Within r²SCAN+rVV10, Cs2KPuBr6 (Fm-3m, #225) is found to have an electron effective mass of 42.00 m_e.
Y4Ga2O9 (P21/c) was studied in r2SCAN meta-GGA, where its electron effective mass equals 0.50 m_e.
Rb2CaEuP2 (P-4m2, #115) was studied in r²SCAN+rVV10, where its electron effective mass equals 0.46 m_e.
Within r²SCAN+rVV10, diyttrium triselenide (Fddd, #70) is found to have an electron effective mass of 0.42 m_e.
Within r²SCAN+rVV10, Rb2Mn2C12O12·2H2O (P21/c) is found to have an electron effective mass of 42.00 m_e.
cupric selenate (C2/c, #15) was studied in r2SCAN meta-GGA, where its electron effective mass equals 7.70 m_e.
C3H11IN2 (P21/c, #14) was studied in r²SCAN+rVV10, where its electron effective mass equals 2.10 m_e.
Within r²SCAN+rVV10, C21H14O5 (P-1, #2) is found to have an electron effective mass of 3.20 m_e.
Within r²SCAN+U+rVV10, Ti3SBr4Cl3 (P3, #143) is found to have an electron effective mass of 16.00 m_e.
C24H20CdN10O6 (P-1) was studied in r²SCAN+rVV10, where its electron effective mass equals 3.30 m_e.
Within r²SCAN+rVV10, Rb2Sc2PaSe6 (C2/m, #12) is found to have an electron effective mass of 1.50 m_e.
SrNb(BO3)2 (P-1) was studied in r2SCAN meta-GGA, where its electron effective mass equals 4.00 m_e.